Computed values

the formation of ZnCl and CH₃Cl from ZnCl₂ and CH₃ via gas-phase abstraction was studied in transition-state theory with Eckart tunneling on ωB97M-V//ωB97X-D3(BJ), where its log10 of the ratio of reaction rate to collision rate at 100 °C in the high-pressure limit equals -16.5, its log10 of the ratio of reaction rate to collision rate at 200 °C in the high-pressure limit equals -13.5, its log10 of the ratio of reaction rate to collision rate at 300 °C in the high-pressure limit equals -11.6 and its log10 of the ratio of reaction rate to collision rate at 400 °C in the high-pressure limit equals -10.2.
The reaction MoOCl4 → MoOCl3* + Cl* on bare Cu(100) (1.01 nm² cell, gas at 10 Pa) was studied in transition-state theory on r²SCAN+rVV10 (remark: this method missed its lab check on sticking probabilities; an upper limit; no saddle was found), where its log10 of the reactive sticking coefficient at 250 °C equals 0.0.
Within transition-state theory on HSE06-D3(BJ)//r²SCAN+rVV10, the reaction [C4H9S]* + Ru(EtCp)2 → EtCp* + [C4H9S]Ru(EtCp) (Ru(EtCp)2 = bis(ethylcyclopentadienyl)ruthenium) at a full inhibitor layer of butanethiol (bound by BuSH + OH* → C4H9S* + H2O; 5.6 per nm²) on Cu2O(100) with 5.6 bridging OH per nm² (a model of copper's native oxide) (1.43 nm² cell, gas at 10 Pa) (remark: not checked against measurements; a surface atom is drawn up, over an unknown barrier; an inhibitor lifts off the surface, over an unknown barrier; from a constrained structure, not a true saddle; with estimated vibrations) is found to have a log10 of the reactive sticking coefficient at 250 °C of -65.3.
the exchange reaction In(CH₃)₃(g) + BCl₃(g) → In(CH₃)₂Cl(g) + BCl₂CH₃(g) was studied in transition-state theory with Eckart tunneling on ωB97M-V//ωB97X-D3(BJ) (remark: not checked against measurements), where its log10 of the ratio of reaction rate to collision rate at 100 °C in the high-pressure limit equals -8.5, its log10 of the ratio of reaction rate to collision rate at 200 °C in the high-pressure limit equals -7.9, its log10 of the ratio of reaction rate to collision rate at 300 °C in the high-pressure limit equals -7.5 and its log10 of the ratio of reaction rate to collision rate at 400 °C in the high-pressure limit equals -7.2.
the gas-phase silylation Mo((CH3)3CN)2(N(CH3)2)2 + Si2H6 → Mo((CH3)3CN)2(N(CH3)2)(SiH3) + SiH3N(CH3)2 was studied in transition-state theory with Eckart tunneling on ωB97M-V//ωB97X-D3(BJ) (remark: not checked against measurements), where its log10 of the ratio of reaction rate to collision rate at 100 °C in the high-pressure limit equals -18.2, its log10 of the ratio of reaction rate to collision rate at 200 °C in the high-pressure limit equals -16.0, its log10 of the ratio of reaction rate to collision rate at 300 °C in the high-pressure limit equals -14.5 and its log10 of the ratio of reaction rate to collision rate at 400 °C in the high-pressure limit equals -13.5.
Within transition-state theory on rev-vdW-DF2//r²SCAN+rVV10, the reaction [C2H5S]* + HfCl4 → Cl* + [C2H5S]HfCl3 at a full inhibitor layer of diethyl disulfide (bound by Et2S2 → 2 C2H5S*; 2.5 per nm²) on bare Ru(0001) surface (at a gas pressure of 10 Pa, in a 1.57 nm² simulation cell) (remark: not checked against measurements; no saddle was found; the products lie above the transition state; with estimated vibrations) is found to have a log10 of the reactive sticking coefficient at 250 °C of -9.6.
Within transition-state theory with Eckart tunneling on ωB97M-V//ωB97X-D3(BJ), the gas-phase reaction HfCl4 + Si(OCH3)(OSiH3)3 → Hf(CH3O)Cl3 + SiCl(OSiH3)3 (second reactant: a molecular model of a methoxy group; surface modeled: silica) (remark: not checked against measurements; another of the model's groups binds in the highest saddle, which may lie too low; overstated, as the saddle lies below the reactants) is found to have a log10 of the ratio of reaction rate to collision rate at 100 °C in the high-pressure limit of -8.1, a log10 of the ratio of reaction rate to collision rate at 200 °C in the high-pressure limit of -8.0, a log10 of the ratio of reaction rate to collision rate at 300 °C in the high-pressure limit of -7.9 and a log10 of the ratio of reaction rate to collision rate at 400 °C in the high-pressure limit of -7.8.
the SiCl(CH₃)₃ + SiH₃N(CH₃)₂ → Si(CH₃)₃(N(CH₃)₂) + SiH₃Cl ligand-transfer reaction in the gas phase was studied in transition-state theory with Eckart tunneling on ωB97M-V//ωB97X-D3(BJ) (remark: not checked against measurements), where its log10 of the ratio of reaction rate to collision rate at 100 °C in the high-pressure limit equals -23.2, its log10 of the ratio of reaction rate to collision rate at 200 °C in the high-pressure limit equals -19.8, its log10 of the ratio of reaction rate to collision rate at 300 °C in the high-pressure limit equals -17.6 and its log10 of the ratio of reaction rate to collision rate at 400 °C in the high-pressure limit equals -16.0.
Within transition-state theory with Eckart tunneling on ωB97M-V//ωB97X-D3(BJ) (ωB97X-V for some structures), gas-phase silyl group transfer between MoOF₄ and SiH₄ producing MoO(SiH₃)F₃ and HF (remark: not checked against measurements) is found to have a log10 of the ratio of reaction rate to collision rate at 100 °C in the high-pressure limit of -29.5, a log10 of the ratio of reaction rate to collision rate at 200 °C in the high-pressure limit of -24.0, a log10 of the ratio of reaction rate to collision rate at 300 °C in the high-pressure limit of -20.4 and a log10 of the ratio of reaction rate to collision rate at 400 °C in the high-pressure limit of -17.8.
The reaction Ru(EtCp)(dmpd) → Ru(EtCp)* + dmpd* (Ru(EtCp)(dmpd) = (2,4-dimethylpentadienyl)(ethylcyclopentadienyl)ruthenium) at a full inhibitor layer of aniline (bound by aniline → C6H6N* + ½ H2; 4.5 per nm²), less one molecule per cell, on clean TiN(100) surface (at a gas pressure of 10 Pa, in a 1.78 nm² simulation cell) was studied in transition-state theory on rev-vdW-DF2//r²SCAN+rVV10 (remark: not checked against measurements; a structure isn't fully relaxed; from a constrained structure, not a true saddle; the inhibitors move aside, over an unknown barrier; with estimated vibrations), where its log10 of the reactive sticking coefficient at 250 °C equals -42.0.
the gas-phase abstraction Ru(EtCp)(dmpd) + H → Ru(cyclo[C(CH2CH2)CHCHCHCH])(dmpd) + H2 (dmpd: 2,4-dimethylpentadienyl) was studied in transition-state theory with Eckart tunneling on ωB97M-V//ωB97X-D3(BJ) (remark: not checked against measurements), where its log10 of the ratio of reaction rate to collision rate at 100 °C in the high-pressure limit equals -7.8, its log10 of the ratio of reaction rate to collision rate at 200 °C in the high-pressure limit equals -6.7, its log10 of the ratio of reaction rate to collision rate at 300 °C in the high-pressure limit equals -5.9 and its log10 of the ratio of reaction rate to collision rate at 400 °C in the high-pressure limit equals -5.3.
Within transition-state theory with Eckart tunneling on ωB97M-V//ωB97X-D3(BJ), the gas-phase silylation Ta((CH3)3CN)(N(CH3)2)3 + Si2H6 → Ta((CH3)3CN)(N(CH3)2)2(SiH3) + SiH3N(CH3)2 (remark: not checked against measurements) is found to have a log10 of the ratio of reaction rate to collision rate at 100 °C in the high-pressure limit of -14.9, a log10 of the ratio of reaction rate to collision rate at 200 °C in the high-pressure limit of -13.2, a log10 of the ratio of reaction rate to collision rate at 300 °C in the high-pressure limit of -12.0 and a log10 of the ratio of reaction rate to collision rate at 400 °C in the high-pressure limit of -11.2.
Within transition-state theory with Eckart tunneling on ωB97M-V//ωB97X-D3(BJ), the gas-phase ligand exchange Ga(C2H5)3 + SiH2Cl2 → Ga(C2H5)2Cl + SiH2ClCH2CH3 (remark: not checked against measurements) is found to have a log10 of the ratio of reaction rate to collision rate at 100 °C in the high-pressure limit of -18.0, a log10 of the ratio of reaction rate to collision rate at 200 °C in the high-pressure limit of -15.5, a log10 of the ratio of reaction rate to collision rate at 300 °C in the high-pressure limit of -13.9 and a log10 of the ratio of reaction rate to collision rate at 400 °C in the high-pressure limit of -12.7.
Within transition-state theory on optB88-vdW//r²SCAN+rVV10, the reaction MoOCl4 → MoOCl3* + Cl* at a full inhibitor layer of (dimethylamino)trimethylsilane (bound by SiMe3(NMe2) → SiC5H14N* + ½ H2; 2.0 per nm²), less one molecule per cell, on bare Mo(110) surface (at a gas pressure of 10 Pa, in a 1.54 nm² simulation cell) (remark: not checked against measurements; an upper limit; with estimated vibrations) is found to have a log10 of the reactive sticking coefficient at 400 °C of 0.0.
Within transition-state theory on rev-vdW-DF2//r²SCAN+rVV10, the reaction N-H* + HfI4 → N-HfI3* + HI on a-Si₃N₄ surface bearing 4.3 NH₂ groups and 4.3 NH groups per nm² (at a gas pressure of 10 Pa, in a 1.16 nm² simulation cell) (remark: this method missed its lab check on sticking probabilities; its edge-sharing tetrahedra may be unusually reactive; one patch of a glass that a learned potential made; the slab has a lower form) is found to have a log10 of the reactive sticking coefficient at 250 °C of 0.0.
the gas-phase reaction HfCl4 + SiH3NHSiH3 → Hf(N(SiH3)2)Cl3 + HCl (second reactant: a molecular model of an imide bridge; surface modeled: silicon nitride) was studied in transition-state theory with Eckart tunneling on ωB97M-V//ωB97X-D3(BJ) (remark: not checked against measurements; another of the model's groups binds in the highest saddle, which may lie too low), where its log10 of the ratio of reaction rate to collision rate at 100 °C in the high-pressure limit equals -14.6, its log10 of the ratio of reaction rate to collision rate at 200 °C in the high-pressure limit equals -12.7, its log10 of the ratio of reaction rate to collision rate at 300 °C in the high-pressure limit equals -11.4 and its log10 of the ratio of reaction rate to collision rate at 400 °C in the high-pressure limit equals -10.5.
the gas-phase silylation Ti(N(CH3)2)2Cl2 + SiH4 → Ti(N(CH3)2)(SiH3)Cl2 + HN(CH3)2 was studied in transition-state theory with Eckart tunneling on ωB97M-V//ωB97X-D3(BJ) (remark: not checked against measurements), where its log10 of the ratio of reaction rate to collision rate at 100 °C in the high-pressure limit equals -25.3, its log10 of the ratio of reaction rate to collision rate at 200 °C in the high-pressure limit equals -21.0, its log10 of the ratio of reaction rate to collision rate at 300 °C in the high-pressure limit equals -18.1 and its log10 of the ratio of reaction rate to collision rate at 400 °C in the high-pressure limit equals -16.0.
the insertion SiCl(CH₃)₃(g) + SiH₂(g) → CH₃SiH₂SiCl(CH₃)CH₃(g) was studied in transition-state theory with Eckart tunneling on ωB97M-V//ωB97X-D3(BJ) (remark: this method missed its lab check on rates; may be far slower at low pressure), where its log10 of the ratio of reaction rate to collision rate at 100 °C in the high-pressure limit equals -10.5, its log10 of the ratio of reaction rate to collision rate at 200 °C in the high-pressure limit equals -9.3, its log10 of the ratio of reaction rate to collision rate at 300 °C in the high-pressure limit equals -8.6 and its log10 of the ratio of reaction rate to collision rate at 400 °C in the high-pressure limit equals -8.0.
Within transition-state theory with Eckart tunneling on ωB97M-V//ωB97X-D3(BJ), the gas-phase reaction Si(CH3)3(OCH3) + Si(OOH)(OSiH3)3 → Si(CH3)3(OOSi(OSiH3)3) + CH3OH (second reactant: a molecular model of a hydroperoxide; surface modeled: silica) (remark: not checked against measurements) is found to have a log10 of the ratio of reaction rate to collision rate at 100 °C in the high-pressure limit of -19.6, a log10 of the ratio of reaction rate to collision rate at 200 °C in the high-pressure limit of -17.3, a log10 of the ratio of reaction rate to collision rate at 300 °C in the high-pressure limit of -15.7 and a log10 of the ratio of reaction rate to collision rate at 400 °C in the high-pressure limit of -14.6.
the protonolysis reaction TiF₄(g) + HCOOH(g) → Ti(HCOO)F₃(g) + HF(g) was studied in transition-state theory with Eckart tunneling on ωB97M-V//ωB97X-D3(BJ) (remark: this method missed its lab check on rates), where its log10 of the ratio of reaction rate to collision rate at 100 °C in the high-pressure limit equals -8.6, its log10 of the ratio of reaction rate to collision rate at 200 °C in the high-pressure limit equals -7.7, its log10 of the ratio of reaction rate to collision rate at 300 °C in the high-pressure limit equals -7.1 and its log10 of the ratio of reaction rate to collision rate at 400 °C in the high-pressure limit equals -6.7.
Within transition-state theory with Eckart tunneling on ωB97M-V//ωB97X-D3(BJ), the gas-phase reaction HfCpCl3 + cyclo[NHSiH2NHSiH2] → Hf(NHSiH2NHSiH2(cyclo[CHCHCHCHCH]))Cl3 (second reactant: a molecular model of a silazane ring of two Si; surface modeled: silicon nitride) (remark: not checked against measurements; another of the model's groups binds in the highest saddle, which may lie too low; a structure keeps a stray imaginary mode) is found to have a log10 of the ratio of reaction rate to collision rate at 100 °C in the high-pressure limit of -19.2, a log10 of the ratio of reaction rate to collision rate at 200 °C in the high-pressure limit of -16.6, a log10 of the ratio of reaction rate to collision rate at 300 °C in the high-pressure limit of -15.0 and a log10 of the ratio of reaction rate to collision rate at 400 °C in the high-pressure limit of -13.8.
the gas-phase ligand substitution of WCl₆ with SiH₃N(CH₃)₂, giving W(N(CH₃)₂)Cl₅ and releasing SiH₃Cl was studied in transition-state theory with Eckart tunneling on ωB97M-V//ωB97X-D3(BJ) (remark: not checked against measurements; part of the path wasn't followed, so the barrier may be higher), where its log10 of the ratio of reaction rate to collision rate at 100 °C in the high-pressure limit equals -18.7, its log10 of the ratio of reaction rate to collision rate at 200 °C in the high-pressure limit equals -16.2, its log10 of the ratio of reaction rate to collision rate at 300 °C in the high-pressure limit equals -14.5 and its log10 of the ratio of reaction rate to collision rate at 400 °C in the high-pressure limit equals -13.3.
the gas-phase reaction MoO2Br2 + cyclo[NHSiH2NHSiH2] → MoO2(NHSiH2NHSiH2Br)Br (second reactant: a molecular model of a silazane ring of two Si; surface modeled: silicon nitride) was studied in transition-state theory with Eckart tunneling on ωB97M-V//ωB97X-D3(BJ) (remark: not checked against measurements; a structure keeps a stray imaginary mode; overstated, as the saddle lies below the reactants), where its log10 of the ratio of reaction rate to collision rate at 100 °C in the high-pressure limit equals -6.1, its log10 of the ratio of reaction rate to collision rate at 200 °C in the high-pressure limit equals -6.2, its log10 of the ratio of reaction rate to collision rate at 300 °C in the high-pressure limit equals -6.2 and its log10 of the ratio of reaction rate to collision rate at 400 °C in the high-pressure limit equals -6.2.
the gas-phase ligand exchange Cu(dmap)2 + SiH2Cl2 → Cu(dmap)Cl + SiH2ClOCH(CH2N(CH3)2)(CH3) (dmap: 1-dimethylamino-2-propoxide) was studied in transition-state theory with Eckart tunneling on ωB97M-V//ωB97X-D3(BJ) (remark: not checked against measurements; overstated, as the saddle lies below the reactants), where its log10 of the ratio of reaction rate to collision rate at 100 °C in the high-pressure limit equals -0.4, its log10 of the ratio of reaction rate to collision rate at 200 °C in the high-pressure limit equals -1.6, its log10 of the ratio of reaction rate to collision rate at 300 °C in the high-pressure limit equals -2.5 and its log10 of the ratio of reaction rate to collision rate at 400 °C in the high-pressure limit equals -3.1.